Computed values

When Rh(acac)3 adsorbed on Rh(111) precovered with 3.8 NH per nm² (1.57 nm² cell, acac: acetylacetonate) is calculated with rev-vdW-DF2, the net QTAIM charge on the adsorbate is -0.91 e, the work function change upon adsorption, ΔΦ is -0.79 eV and the maximum harmonic vibrational wavenumber of the adsorbate is 3108 1/cm.

We ran LAK on Y on Zr's site in a stack of monoclinic ZrO2(010) between TiN(001) electrodes with 5.5 more O per nm² (2.9 Å from the electrode's outer plane at interface 1, at a site bonded to 7 O, 9.2×10¹³ per cm²) (remark: one site in one model; only its sign was checked against measurements) and found that its change in n-type Schottky barrier height, ΔSBH_n (positive with rising EWF) is 0.12 eV.

When the reaction Si3H8(g) + H* → Si2H5* + SiH4(g) (exchange with a surface group; the molecule's Si atom gives one of its own H atoms to the leaving group, and takes the surface's) at a surface Ge atom on H-terminated Ge(111) (in-plane supercell area 1.25 nm²) is calculated with HSE06-D3(BJ)//r2SCAN+rVV10 (remark: not checked against measurements), the surface reaction barrier from the adsorbed reactant, E_act is 1.65 eV, the transition state energy with respect to the isolated reactants is 1.15 eV, the ΔE‡_rev (adsorbed products) is 2.07 eV and the energetic span δE, max(Ej − Ei) with state j after state i, desorption included is 1.65 eV.

We ran r2SCAN on r2SCAN+rVV10 geometries on a C atom (bonded to H, 2 C and Pt, and to Ir of the surface) of intact adsorbed Pt(MeCp)Me3 on 0.25 ML O(fcc)/Ir(111)-(2×2) (coverage = 0.98/nm2) and found that its ground-state QTAIM charge of C is -0.19 e, its Bader charge on C in the core-hole state, including the charge of the hole is -1.16 e and its adsorbate Bader electron gain in the core-hole state (overstates charge transfer) is 0.66.

When the gas-phase dissociative ionization e⁻ + Ru(allyl)(cod) → Ru(allyl) + cod⁺ + 2 e⁻ (cod: 1,5-cyclooctadiene) is calculated with r2SCAN-D4//ωB97X-D3(BJ) (remark: not checked against measurements), the thermochemical threshold at 0 K is 11.62 eV.

When rhombohedral F3V (space group R-3c, no. 167) is calculated with RPBE//rev-vdW-DF2 (remark: not checked against measurements; open d shells are described poorly without a U), the formation energy is -2.8 eV per atom. In the lab, it shows a formation enthalpy of -1297 kJ/mol (298.15 K).

We ran transition-state theory on rev-vdW-DF2//r2SCAN+rVV10 on tricarbonyl(trimethylenemethane)ruthenium adsorbed on β-Si3N4(0001) with 6.0 OH and 6.0 NH per nm² (1.50 nm² cell) (remark: not checked against measurements; the slab has a lower form) and found that its log10(k_des/s⁻¹) for molecular desorption at 150 °C is 12.6.

We ran rev-vdW-DF2 on cyclo-CH(SiH3)CHCHCHCH adsorbed on the Ni/Si-terminated NiSi(111) surface and found that its shortest adsorbate-to-substrate C–Si bond distance is 1.90 Å, its shortest adsorbate-to-substrate C–Ni bond distance is 2.13 Å, its d_Si–H of the adsorbed species is 1.49 Å, its d_Si–C of the adsorbed species is 1.91 Å and its largest C-C bond length inside the adsorbate is 1.55 Å.

When the reaction MoCl* → Mo* + Cl* on Mo(110) is calculated with harmonic transition-state theory on r2SCAN+rVV10//rev-vdW-DF2 (remark: the same calculation in rev-vdW-DF2 missed its lab check on barriers), the log10 of the forward rate constant in s⁻¹ at 200 °C is 11.8, the log10 of the forward rate constant in s⁻¹ at 300 °C is 12.0, the log10 of the forward rate constant in s⁻¹ at 400 °C is 12.1 and the log10 of the site-normalized backward rate constant in s⁻¹ at unit coverages, 300 °C is 9.3.

We ran r2SCAN meta-GGA on interstitial hydrogen in amorphous indium gallium oxide (In:Ga = 1:5) (one H–Ga bond (1.74 Å) and one H–In bond (1.95 Å), first O neighbour of H at 2.43 Å, defect in the -1 charge state) (remark: a learned potential made the glass; this method's wavenumbers just missed their lab check) and found that its highest harmonic wavenumber of H is 1276 1/cm and its Bader atomic charge of H is -0.45 e.

When the N_O defect in amorphous InGaZnO4 (3-fold O site, pre-defect distances 1.84/1.88 Å to Ga and 2.03 Å to Zn) is calculated with r2SCAN meta-GGA (remark: a learned potential made the glass; not checked against measurements, and a related check on crystals missed; one site in one model), the ΔE for filling V_O with ½N2 (q = 0 → -1, EF = E_CBM, negative if favorable) is 0.35 eV and the ΔE for filling V_O with ½N2 (q = +2 → -1, EF = E_CBM, negative if favorable) is 0.60 eV.

We ran r2SCAN meta-GGA on the bcc Mo(110)/C40 TaSi2(0001) interface (bottom-to-top order, 11:4 surface-cell match, maximum strain 2.2%, 11° twist between close-packed rows of successive crystals) (remark: an idealized interface) and found that its net Bader charge of the lower Mo normalized to interface area is 0.8 e/nm² and its net Bader charge per area of the upper TaSi2 is -0.8 e/nm².